Crystal & Space group & System & Theory & Remark & Result \\
\hline
Mn3WO6 & R-3 & -0.5% uniaxial strain along [11-20] & DFT-PBEsol & not the ground state; doubtful: the gap is so narrow that the bands may be inverted & m$_e$* 1.68 mₑ \\
TaRu & P4/mmm & at 12 GPa & PBEsol+DMFT & - & largest lasting magnetic moment of any d shell in the paramagnetic regime 0.088 Bohr magnetons; largest instantaneous d-electron local moment 1.491 Bohr magnetons; QP mass enhancement 1.072 \\